{"formula": "orthorhombic CdHg2SeTe2 (0 1 0) surface", "sg": "Cmc21", "case": "3.9 Å slab", "xc": "HSE06", "calculated minimum direct band gap [eV]": 1.878}
{"formula": "trigonal Co3AgCu2", "sg": "P3m1", "xc": "r2SCAN", "electronic DOS in a window of about ±0.2 eV centered on the Fermi energy [states/eV per atom]": 0.539, "spin polarization ratio near the Fermi energy [%]": -50.30, "largest local magnetic moment (spin contribution) [μB]": 2.006}
{"formula": "CaI2", "sg": "R-3m", "xc": "HSEsol", "calculated minimum direct band gap [eV]": 5.084}
{"formula": "monoclinic Y2IrGe (0 1 0) surface", "sg": "P21/m", "case": "8.2 Å slab", "xc": "r2SCAN", "average nearest-neighbor distance [Å]": 2.671, "film thickness (nucleus to nucleus) [Å]": 6.357, "min. internuclear distance [Å]": 2.480}